Within PBE, a (112̄0)-oriented surface of alpha-germanium telluride (16.9 Å thick film) is found to have a γ_surf of 0.25 J m-2.

Within PET-MAD-S 1.6 (machine-learned potential), a (010)-oriented surface of Ti₂TaC₃ (Immm, no. 71) (6.6 Å thick film) is found to have a γ_surf of 1.93 J m-2.

Within LDA, a (110)-oriented surface of SnSSe (Imma, no. 74) (10.6 Å thick film) (remark: doubtful: it includes the strain energy of another functional's geometry) is found to have a γ_surf of 0.42 J m-2.

A (112̄0)-oriented surface of cadmium silicon phosphide (CdSiP₂) (R3m, no. 160) (7.8 Å thick film) was studied in revPBE (remark: doubtful: it includes the strain energy of another functional's geometry), where its γ_surf equals 0.16 J m-2.